Calculated properties

A surface Si atom (bonded to 4 Ni and Si, and to P of the adsorbate; 0.1 Å above the adsorbate-free surface's top heavy atom; one of 2 alike) beside reacted PH3 (split into PH2 (on Si) and H (on Si)) on bare NiSi(010), in the setting Pnma, whose b is the shortest axis (coverage 0.89 per nm²) was studied in r²SCAN+rVV10 (remark: the thin slab distorts; the surface is metastable, as it has a lower form; other products may be lower), where its shortest Si-Ni bond distance equals 2.26 Å, its largest bonded Si–Ni distance equals 2.45 Å, its bonded Si–Si distance equals 2.45 Å and its r(Si_surf–P_ads) equals 2.34 Å.